HgZn₃Te₄ (space group P4̄3m) by B3LYP+SOC → theoretical VBM–CBM gap 1.12 eV
TaNbPd₂ (space group P4mm) by PBEsol → D(E) averaged from about 0.2 eV below to about 0.2 eV above E_F 0.689 states/eV per atom, Fermi velocity averaged over the Fermi surface 3.938 10⁵ m/s, arithmetic mean of the Voigt and Reuss shear moduli 47.34 GPa, modulus of elasticity (Hill average) 132.4 GPa, elastic stiffness c11 248.9 GPa, elastic stiffness c12 241.7 GPa
ZrTiMoN₃ (space group P312) by PET-OMat-S (machine-learned potential) → frequency of the lowest Γ-point optical mode (negative values denote imaginary frequencies) 129.9 cm-1
TiMo₃ (space group Cmcm), on the lattice of TiV3 by LAK → D(E) averaged from about 0.2 eV below to about 0.2 eV above E_F 0.639 states/eV per atom